Simulation summary

Task: estimate the DFT-r2SCAN result for SrPd3Si2 (Imma).
Answer: d_NN(Pd–Si) 2.46 Å and d_NN(Sr–Pd) 3.18 Å